DFT results

V₃Si₂O₈ in Cmce / hybrid DFT (HSE06) / computed E_g 1.88 eV
Mn₄CaO₈ in P1̄ / DFT (r2SCAN) / computed E_g 0.55 eV
CuBiO₂ in P2₁/m / DD-r²SCANH with spin-orbit coupling / computed E_g 1.88 eV
AlGa₃₅Se₃₆ in P3m1 / HSE06+D3 / computed E_g 1.76 eV
ordered Mg₀.₂Cd₄.₈BeSe₆ in C2 / HSEsol / computed E_g 1.89 eV
AlCdSbS in Pca2₁ / hybrid DFT (HSE06) / computed E_g 1.87 eV
LiTlHPO3 in C2 / hybrid DFT (HSE06) / computed E_g 5.14 eV
AlS in R3m / r²SCAN+D4 / computed E_g 1.82 eV
HgK₄As₂ in R3̄m / HSE06+D3 / computed E_g 1.51 eV
HfCu₂Ca₂S₅ in C2/m / hybrid DFT (HSE06) / computed E_g 1.02 eV
CaPb31Se32 in Pm-3m / hybrid DFT (HSE06) / computed E_g 0.75 eV
Cu2HgSiTe3S in Cm / hybrid DFT (HSE06) / computed E_g 0.79 eV
SnBi₂Se₄ in R3̄m / optB86b-vdW / computed E_g 0.23 eV
TaCd₇Hg₈Te₈S₈ in P1 / r²SCAN+rVV10 / computed E_g 0.00 eV
Ga2V4O9 in P-3c1 / hybrid DFT (HSE06) / computed E_g 2.32 eV
Ga₅InN₆ in P3m1 / DD-r²SCANH with spin-orbit coupling / computed E_g 2.89 eV